monoclinic ZrO2 (P21/c), Ge on Zr's site next to Sc on Zr's site, charge 0, spin 1/2, about C1 symmetry, nucleus: Zr with 7 O at 2.04 to 2.32 Å, 3.68 Å from the atom with the most spin
functional: DD-PBE0 on HSE06 geometries
remark: a lower, rearranged state exists; the isotropic part is numerically unsure by about 3 MHz; the isotropic part lacks core polarization
isotropic ⁹¹Zr hyperfine coupling a: 2.44 MHz